At the r²SCAN on r²SCAN+rVV10 geometries level, the reaction Sr-O + H2O → Sr-OH + H-O of one molecule with one Sr-O bond in amorphous SrTiO3 (mean over 3 typical bonds) (remark: barely checked against measurements; a learned potential made the glass; probably about 0.2 eV too low, to judge by coupled cluster on molecules; the search is unsure in glasses with a metal; at some sites the attacked bond doesn't fully break; at some sites a higher saddle may lie on the way) shows an E_TS (vs. free gas + empty glass) of 0.33 eV.
At the r²SCAN on r²SCAN+rVV10 geometries level, the reaction Si-CH3 + H2 → Si-H + CH4 of one molecule with one Si-CH3 bond in amorphous SiCN:H with a hydrogen content of 39 at.% (simulation cell Si36N22C28H54) (at one 1.85 Å Si–C linkage selected for a low-energy final state, target Si bonded to 2 N and 2 C, leaving C to 3 H and 1 Si, with Si–C–X angles of 108°, 110° and 114°) (remark: barely checked against measurements; the glass is a bond-switching model; other bonds change too; probably about 0.2 eV too low, to judge by coupled cluster on molecules) shows an E_TS (vs. free gas + empty glass) of 2.88 eV and a barrier height from the molecule's lowest-energy configuration adjacent to the bond of 2.85 eV.
According to r²SCAN+rVV10, the reaction [C6H6N]* + Mo(MeCp)(CO)2(NO) → [C6H6N]Mo(MeCp)(CO)(NO)* + CO (Mo(MeCp)(CO)2(NO) = dicarbonyl(methylcyclopentadienyl)(nitrosyl)molybdenum) at a full inhibitor layer of aniline (bound by aniline + OH* → C6H6N* + H2O; 4.5 per nm²), less one molecule per cell, on amorphous Al2O3 with 7.2 OH per nm² (1.11 nm² cell) (remark: not checked against measurements; an unconfirmed saddle; one patch of a glass that a learned potential made; the slab has a lower form) has a transition-state energy relative to the separated reactants of 1.50 eV and an activation energy from the adsorbed state of 2.14 eV.
According to r²SCAN+rVV10, the reaction [C5HF6O2]* + Mo(CO)6 → [C5HF6O2]Mo(CO)5* + CO at a full inhibitor layer of hexafluoroacetylacetone (enol) (bound by Hhfac → C5HO2F6* + ½ H2; 2.0 per nm²) on W (110), bare (1.48 nm² periodic slab model) (remark: not checked against measurements; the top may be a constrained point on the way into the layer) has a transition-state energy relative to the separated reactants of 0.01 eV.
According to ωB97M-V//r²SCAN+rVV10, the reaction O-H* + HfCp2Me2 → O-Hf(C5H5)2Me* + CH4 (HfCp2Me2 = bis(cyclopentadienyl)dimethylhafnium) at a full inhibitor layer of bis(dimethylamino)dimethylsilane (bound by SiMe2(NMe2)2 + H* → SiC4H12N* + C2H7N; 1.7 per nm²), less one molecule per cell, on a-HfO2 with an OH site density of 6.7 sites/nm² (1.19 nm² periodic slab model) (remark: not checked against measurements; one patch of a glass that a learned potential made) has a transition-state energy relative to the separated reactants of -0.09 eV, an activation energy from the adsorbed state of 1.21 eV, a TS energy on the inhibited surface relative to that on the uninhibited surface, each at its best site of 0.24 eV, an energy change of reaction from isolated reactants to adsorbed products of -2.49 eV and a ΔE_rxn (separated reactants → separated products) of -2.22 eV.
According to r²SCAN+rVV10, the reaction [C6H17NSi2]H* + Hf(NMe2)4 → [C6H17NSi2]Hf(NMe2)3* + HNMe2 (Hf(NMe2)4 = tetrakis(dimethylamido)hafnium) at a full inhibitor layer of hexamethyldisilazane (bound by SiMe3(NHSiMe3) → Si2C6H18N* + ½ H2; 1.9 per nm²) on bare Ru(0001) (1.57 nm² cell) (remark: not checked against measurements; other bonds change too) has a transition-state energy relative to the separated reactants of -0.34 eV, an activation energy from the adsorbed state of 0.37 eV, an energy change of reaction from isolated reactants to adsorbed products of -1.23 eV and a ΔE_rxn (separated reactants → separated products) of -0.46 eV.
According to HSE06-D3(BJ)//r²SCAN+rVV10, the reaction O-H* + HfCl4 → O-HfCl3* + HCl at a full inhibitor layer of acetic acid (bound by AcOH + OH* → C2H3O2* + H2O; 0.7 per nm²) on methylated amorphous SiO2 (a model of SiOCH), with 2.8 Si-CH3 and 1.4 OH per nm² (1.45 nm² cell) (remark: not checked against measurements; one patch of a glass that a learned potential made; the slab may have a lower form) has a transition-state energy relative to the separated reactants of 0.15 eV, an activation energy from the adsorbed state of 1.30 eV, a TS energy on the inhibited surface relative to that on the uninhibited surface, each at its best site of 0.54 eV, an energy change of reaction from isolated reactants to adsorbed products of -0.10 eV and a ΔE_rxn (separated reactants → separated products) of 0.17 eV.
According to optB88-vdW//r²SCAN+rVV10, the reaction Ru(tmm)(CO)3 → Ru(tmm)(CO)2* + CO (Ru(tmm)(CO)3 = tricarbonyl(trimethylenemethane)ruthenium) at a full inhibitor layer of methanesulfonic acid (bound by MeSO3H + NH2* → CH3SO3* + NH3; 3.4 per nm²), less one molecule per cell, on amorphous Si3N4 with 4.3 NH2 and 4.3 NH per nm² (1.16 nm² cell) (remark: not checked against measurements; an unconfirmed saddle; its edge-sharing tetrahedra may be unusually reactive; one patch of a glass that a learned potential made; the slab has a lower form) has a transition-state energy relative to the separated reactants of 1.03 eV, an activation energy from the adsorbed state of 1.87 eV and a TS energy on the inhibited surface relative to that on the uninhibited surface, each at its best site of 0.32 eV.
At the r²SCAN on r²SCAN+rVV10 geometries level, the reaction P-O + NH3 → P-NH2 + H-O of one molecule with one P-O bond in amorphous Si28B6P4O75 (BPSG, 3 B : 2 P : 14 Si) (average of 3 typical bonds) (remark: barely checked against measurements; the glass is a bond-switching model; probably about 0.2 eV too low, to judge by coupled cluster on molecules; at some sites a higher saddle may lie on the way; at some sites the H passes by way of another atom) shows an E_TS (vs. free gas + empty glass) of 1.78 eV.
At the rev-vdW-DF2 on r²SCAN+rVV10 geometries level, the reaction Si-O + HF → Si-F + H-O of one molecule with one Si-O bond in fluorine-doped silicate glass (SiOF) with 7 at% F (Si36F8O68 supercell) (at one Si–O–Si linkage of 123°, 1.63 Å breaking bond selected for a low-energy final state, target Si bonded to 4 O, leaving O to 2 Si) (remark: barely checked against measurements; the glass is a bond-switching model; probably about 0.2 eV too low, to judge by coupled cluster on molecules) shows an E_TS (vs. free gas + empty glass) of 0.71 eV and a barrier height from the molecule's lowest-energy configuration adjacent to the bond of 1.04 eV.
At the r²SCAN+rVV10 level, the reaction Si-H + NH3 → Si-NH2 + H2 of one molecule with one Si-H bond in amorphous SiCN:H with a hydrogen content of 21 at.% (simulation cell Si46N32C26H28) (average of 3 typical bonds) (remark: barely checked against measurements; the glass is a bond-switching model; this glass's gap and easiest reactions may be those of defects; probably about 0.2 eV too low, to judge by coupled cluster on molecules; at some sites a higher saddle may lie on the way) shows an E_TS (vs. free gas + empty glass) of 1.91 eV and a barrier height from the molecule's lowest-energy configuration adjacent to the bond of 1.88 eV.
According to optB88-vdW//r²SCAN+rVV10, the reaction [C2H3O2]* + MoCl5 → Cl* + [C2H3O2]MoCl4* at a full inhibitor layer of acetic acid (bound by AcOH → C2H3O2* + ½ H2; 6.8 per nm²), less one molecule per cell, on bare Co(0001) (1.47 nm² cell) (remark: not checked against measurements; from a constrained structure, not a true saddle; the top may be a constrained point on the way into the layer) has a transition-state energy relative to the separated reactants of -1.54 eV.